{"compound": "pristine tantalum (110) substrate", "system": "surface Ta atom (bonded to 10 Ta, and to 2 C of the adsorbate; 0.1 Å above the adsorbate-free surface's top heavy atom; one of 3 alike) beside the adsorbed product of the step RuCp2 → Ru(C5H5)* + C5H5*, adsorbed at an areal density of 0.81/nm²", "method": "r2SCAN on r2SCAN+rVV10 geometries", "remark": "the product may have lower forms", "Ta Bader charge (ground state) [e]": 0.31, "final-state Bader charge of Ta, including the core-hole charge [e]": -0.42, "CLS_max − CLS_min for Ta 4f7/2 over like atoms (initial state) [eV]": 0.27}
{"compound": "amorphous In-Ga-Zn-O (In:Ga:Zn = 10:1:1)", "system": "In atom (bonded to 6 O; 3.97 Å from the defect) at an O vacancy with one H 3.3 Å away (charge -1; as H on metal; the missing O was bonded to 2 Ga and 1 Zn; the metals nearest to the vacant site are Ga at 1.6 Å, In at 2.0 Å, Ga at 2.2 Å, Zn at 3.3 Å and In at 3.7 Å)", "method": "HSE06 on r2SCAN geometries", "remark": "such values missed their lab check, which had only other elements; a learned potential made the glass; it may ionize in a larger cell; metals trap two of the electrons, and in HSE06 such forms are almost never as stable as charge +1; includes a lasting rearrangement of the glass", "¹¹⁵In nuclear quadrupole coupling constant (C_Q) [MHz]": 60}
{"compound": "amorphous In-Ga-Zn-O (In:Ga:Zn = 1:2:1)", "system": "O atom (bonded to 2 In and 2 Ga; 3.47 Å from the defect) at an O vacancy with one H 3.9 Å away (charge -1; as H on metal; the missing O was bonded to 1 In, 2 Ga and 1 Zn; the metals nearest to the vacant site are Ga at 1.8 Å, In at 2.0 Å, In at 2.2 Å, Zn at 2.5 Å and In at 3.2 Å)", "method": "HSE06 on r2SCAN geometries", "remark": "such values missed their lab check; a learned potential made the glass; the structure isn't a minimum in HSE06; metals trap two of the electrons, and in HSE06 such forms are almost never as stable as charge +1; the sign means little, as η is near 1", "nuclear quadrupole coupling constant C_Q of ¹⁷O [MHz]": 2.92}
{"compound": "Si30B8O72 glass (a borosilicate with cation ratio B:Si = 4:15)", "system": "one N2 molecule", "method": "rev-vdW-DF2 on r2SCAN+rVV10 geometries", "remark": "not checked against measurements; the glass is a bond-switching model", "median permeation activation energy EP (5 cells, maximum along the most favorable pathway through the glass, measured from the free gas) [eV]": 0.87, "5-cell median of the bottleneck energy on the easiest diffusion path through the glass, relative to the most stable site [eV]": 1.18}
{"compound": "alpha-Ge", "system": "Al(Ge)–V(Ge) center, ground-state configuration in each charge state", "method": "DFT (r2SCAN)", "lowest eigenvalue of the elastic dipole tensor in charge state -2, with the Fermi level at the VBM (positive for lattice expansion) [eV]": -24.5, "middle eigenvalue of the elastic dipole tensor, charge state -2, EF at the valence band maximum (positive for lattice expansion) [eV]": -8.6, "largest principal value of the elastic dipole tensor in charge state -2 with the Fermi level at the VBM (positive for lattice expansion) [eV]": -3.2}
{"compound": "hexagonal GaN", "system": "Pt(i), charge +1, spin 1/2, about C1 symmetry, nucleus: Pt with 3 N at 1.95 to 2.45 Å and 5 Ga at 2.23 to 2.67 Å, part of the defect and with the most spin", "method": "r2SCAN on HSE06 geometries", "remark": "transition-metal guests' couplings missed their lab check; much of the isotropic part may be the PAW potential's error; the orbital term is left out, and may be large; in a test radical the isotropic part was over 25% off the all-electron value", "A_iso(¹⁹⁵Pt) [MHz]": -341}
{"compound": "HfO2:Sc (Pca2₁, 12.5% cation-site substitution, 3.12% of O sites vacant for charge balance)", "system": "(001) film, equibiaxial strain 0%, one SQS realization, cell contents Hf28Sc4O62", "method": "r2SCAN+rVV10", "remark": "not checked against measurements", "mean static k value at fixed strain": 21.4, "static dielectric constant normal to the film at fixed strain": 23.8, "tr(ε∞)/3": 4.67, "εa at fixed strain (static, long axis)": 19.0, "clamped static relative permittivity along b": 21.4, "static dielectric constant along the polar c axis at fixed strain": 23.8}
{"compound": "gas-phase ligand exchange Cu(dmap)2 + SiH2Cl2 → CuH(dmap) + SiHCl2OCH(CH2N(CH3)2)(CH3)", "system": "dmap: 1-dimethylamino-2-propoxide", "method": "transition-state theory with Eckart tunneling on ωB97M-V//ωB97X-D3(BJ)", "remark": "not checked against measurements; overstated, as the saddle lies below the reactants", "base-10 logarithm of the high-pressure-limit probability of reaction per collision at 100 °C": -2.5, "base-10 logarithm of the high-pressure-limit probability of reaction per collision at 200 °C": -3.5, "base-10 logarithm of the high-pressure-limit probability of reaction per collision at 300 °C": -4.2, "base-10 logarithm of the high-pressure-limit probability of reaction per collision at 400 °C": -4.6}